Ge(111), with one H on each top Ge atom, etch step (*Ge)GeCl3 + HF(g) → *GeH + GeCl3F(g) (HF breaking the last Ge-Ge back bond), 1.25 nm² cell by r²SCAN+rVV10 -> Ge-F distance at the transition state (a bond that the reaction forms) 1.99 Å, Ge-H distance at the transition state (a bond that the reaction forms) 1.77 Å, fluorine–hydrogen separation in the transition state for the bond that breaks 1.35 Å, scissile Ge–Ge bond length in the transition-state geometry 2.90 Å, transition-state imaginary frequency ν‡ (lower limit) 994 cm⁻¹